Simulation summary

Within r2SCAN, interstitial W diffusion in lanthanum aluminum oxide (space group R-3c, No. 167) (rhombohedral, q = +2, unpaired electrons: 2) (remark: If the spin changes on the way, to 0 unpaired electrons, the barrier in r2SCAN could be as low as 1.05 eV, or lower if opposite spins part; If the spin changes on the way, to 0 unpaired electrons, the barrier in HSE06 could be as low as 1.02 eV, or lower if opposite spins part) is found to have a migration barrier (along [1 2 -1]) of 1.50 eV and a upper bound on the migration barrier (in all three dimensions) of 1.59 eV.

Within r2SCAN, the (10-10) face of InLaTeO6 (space group P312, No. 149) (terminated by La over 2 O, from the bulk band edges) is found to have an electron affinity of 1.7 eV.

Within r2SCAN+U, Mo2Ba5O10 (space group Cc, No. 9) is found to have a theoretical band gap of 1.5 eV.

Pd2NiTe6 (space group P-31m, No. 162) was studied in r2SCAN+rVV10, where its energy of formation equals -0.3 eV per atom.

Within r2SCAN+rVV10 with HSE06 band edges, Hf3ZrS8 (space group R-3m) (remark: only lower bounds) is found to have a p type limit above valence band of 0.55 eV and a n type limit below conduction band of -0.86 eV.

Within HSE06, a Te self-interstitial (Te_i) in NaKTe (space group Pnma, No. 62) is found to have a transition level above valence band (+2/+1) of 0.16 eV, a transition level below conduction band (+2/+1) of 2.73 eV, a transition level above valence band (+1/0) of 0.33 eV, a transition level below conduction band (+1/0) of 2.57 eV, a transition level above valence band (0/-2) of 2.66 eV and a transition level below conduction band (0/-2) of 0.23 eV.

A missing Bi atom (V_Bi) in BiCa2SrN (space group P4/mmm, No. 123) was studied in r2SCAN+rVV10 with HSE06 band edges (remark: further charges may be stable), where its transition level above valence band (+1/0) equals 0.82 eV and its transition level below conduction band (+1/0) equals 0.01 eV.

InGeF5 (space group C2/m) was studied in r2SCAN+rVV10, where its exfoliation energy without relaxing the layer equals 138.5 meV/Å², its layer spacing in the crystal equals 3.26 Å and its shortest contact between layers equals 2.43 Å.

The (100) face of C15 Rh2La (space group Fd-3m, No. 227) (terminated by 2 Rh over La) was studied in r2SCAN, where its work function equals 3.8 eV.

Within r2SCAN with HSE06 band edges, O vacancy in Bi2Al4O9 (space group Pbam) (site 4g at 0.14 0.07 0) (remark: further charges may be stable) is found to have an emission width at 300 K (hole capture at charge +1) of 0.64 eV.

LaAsOSe2 (space group P4/nmm) was studied in r2SCAN+rVV10, where its layer strain when freed equals -0.2 %, its layer spacing in the crystal equals 14.08 Å and its shortest contact between layers equals 3.30 Å.

Within r2SCAN+rVV10, PuPaBr5 (space group P2_1/m, No. 11) is found to have an energy of formation of -1.7 eV per atom.

The (10-10) face of SnAl2Au2 (space group P6_3/mmc, No. 194) (terminated by a half-occupied layer of Sn over AuAl) was studied in r2SCAN, where its work function equals 4.4 eV.

A Ga-on-Nb antisite defect (Ga_Nb) in gallium niobate (space group C2/m, No. 12) was studied in r2SCAN with HSE06 band edges, where its zero phonon line (electron capture at charge -1) equals 2.72 eV, its relaxation energy (electron capture at charge -1) equals 1.28 eV, its mean phonon energy (electron capture at charge -1) equals 50 meV, its lower bound on the Huang Rhys factor (electron capture at charge -1) equals 25.8, its classical barrier to nonradiative capture (electron capture at charge -1) equals 0.41 eV and its emission peak if radiative (electron capture at charge -1) equals 1.44 eV.

Within HSE06, a N-on-O antisite defect (N_O) in Hf3O3N2 (space group Cm, No. 8) (Wyckoff site 2a, x = 0.11, y = 0, z = 0.18) (remark: further charges may be stable) is found to have a transition level above valence band (0/-1) of 0.50 eV and a transition level below conduction band (0/-1) of 4.04 eV.

The complex formed by Hf-site Al and Hf-site Sr (Al_Hf–Sr_Hf) in monoclinic hafnium dioxide (space group P2_1/c, No. 14) was studied in PBE0 (remark: the host may rearrange around Al_Hf–Sr_Hf(0); the host may rearrange around Sr_Hf(0)), where its binding energy (positive if they attract) (Al_Hf(0) + Sr_Hf(0) → Al_Hf–Sr_Hf(0)) equals 1.59 eV.